Computed values

Task: estimate the HSE06 result for the V_Zn–Hf_In pair in ZnGaInO₄ (P2/m, monoclinic) (chemically ordered alloy) (remark: the host may rearrange around Hf_In–v_Zn(+2); a lower state of Hf_In–v_Zn(+2) may be missing).
Answer: total spin moment for q = +2 1 μ_B

Q: What does r2SCAN with HSE06 band edges give for the point defect O_P in Al₂GaP₃ (Cc, monoclinic) (Wyckoff position 4a (0.38, 0.25, 0.63))?
A: The number of unpaired electrons per defect of charge +1 is 0.00, the number of unpaired electrons per defect of charge 0 is 1 and the number of unpaired electrons per defect of charge -1 is 0.00.

Q: What does DD-RSH-CAM give for the point defect V_Se in ScYSe₃ (C2/m, monoclinic) (Wyckoff position 4i (0.25, 0, 0.74)) (remark: further charges may be stable)?
A: The (+/2+) CTL above the VBM is 1.65 eV, the (+/2+) CTL below the CBM is 0.05 eV, the (0/+) CTL above the VBM is 1.69 eV and the (0/+) CTL below the CBM is 0.01 eV.

Task: estimate the r2SCAN with HSE06 band edges result for the point defect P_Si in SnZn₂SiN₄ (Pmn2₁, orthorhombic) (in equilibrium with the host's decomposition products).
Answer: formation energy at the VBM for charge state +1 -1.42 eV and formation energy at the VBM for charge state 0 1.10 eV